First-principles data

* monoclinic La₂Ag₂Zn₃ intermetallic (space group C2/m): r2SCAN meta-GGA elastic stiffness constant C46 -6.0 GPa
* monoclinic Cs₂Ag₂US₄ (cesium silver uranium sulfide) (space group C2/m): r²SCAN+rVV10 saturation magnetic polarisation Js 0.097 T